DFT results

Within r2SCAN+U, Y2CrO5 in Pnma is found to have an elastic constant C11 of 197 GPa, an elastic constant C12 of 87.4 GPa, an elastic constant C13 of 105 GPa, an elastic constant C22 of 290 GPa, an elastic constant C23 of 109 GPa and an elastic constant C33 of 223 GPa.